Simulation summary

crystal & symmetry & case & method & result \\
\hline
cesium sodium zinc sulfide (CsNaZnS$_2$) & C2/c & (0 0 1) surface, 8.2 Å slab & PBEsol & electron affinity χ 2.3 eV \\
rubidium technetium chloride (Rb$_2$TcCl$_6$) & Fm-3m & neutral Rb vacancy defect, 36-atom cell, μ$_i$ = μ$_i$(pure element) & LDA & formation energy E$_f$ 4.5 eV \\
stannite-type Cu$_2$ZnSnSe$_4$ & - & Se-site Si, 1 out of 16 & r²SCAN & substitutional energy 2.4 eV \\
cadmium zinc telluride (CdZnTe$_2$) & C2 & Cd-site Al (site 2 of 3), 1 out of 9 & HSE06 & theoretical max. energy gap near E$_F$ 1.587 eV; theoretical HOMO-LUMO gap 0.000 eV \\
Ti4SnPN2 & P-6m2 & - & PBEsol & mean density of states in a window of roughly ±0.4 eV centred on E$_F$ 0.521 states/eV per atom \\
silver tin telluride (Ag$_2$SnTe$_3$) & Cc & Te-site Se (site 3 of 3), 1 out of 18 & rev-vdW-DF2 & theoretical HOMO-LUMO gap 0.051 eV \\
Sr2Pd3AlSi4 & P-4m2 & neutral Si-on-Pd antisite (5-fold site), 30-atom cell & r²SCAN & mean density of states in a window of roughly ±0.4 eV centred on E$_F$ 0.323 states/eV per atom \\
HfSeTe & I-4m2 & Cl substituting for Se, 1 in 8 & SOGGA & theoretical HOMO-LUMO gap 0.000 eV \\
indium gallium aluminum arsenide (In$_3$Ga$_3$AlAs$_7$) & P1 & neutral Al on the Ga site (site 2 of 3), 28-atom cell, μ$_i$ = μ$_i$(pure element) & HSE06 & formation energy E$_f$ -0.3 eV \\
HgInAsSe & R3m & Ti substituting for In, 1 in 7 & PET-OMat-S (machine-learned potential) & substitutional energy -0.2 eV \\
cesium mercury gallium telluride (CsHg$_2$GaTe$_4$) & I222 & - & r²SCAN+D4+SOC & theoretical minimum direct energy gap 1.442 eV \\
La-Zn-Sn compound La$_3$Zn$_2$Sn$_2$ & Immm & - & r²SCAN & E$_f$ -0.7 eV per atom \\
Pt-Al compound Pt$_{11}$Al$_5$ & P2/m & neutral Al vacancy defect (next to 2 Al and 10 Pt), 32-atom supercell, Pt-rich conditions & r²SCAN & formation energy E$_f$ 0.4 eV \\
HfZr2TiO8 & C2/m & - & HSE06 & unit-cell parameter a 9.529 Å; unit cell dimension b 6.343 Å; unit-cell parameter c 4.792 Å \\
potassium magnesium chloride (KMgCl$_3$) & P4/mbm & neutral Cl vacancy defect (4-fold site), 40-atom cell, μ$_i$ = μ$_i$(pure element) & r²SCAN & formation energy E$_f$ 4.8 eV \\
Ta-Sn compound TaSn$_2$ & P3$_1$12 & neutral O interstitial defect, 27-site supercell & PBEsol & mean density of states in a window of roughly ±0.4 eV centred on E$_F$ 0.413 states/eV per atom \\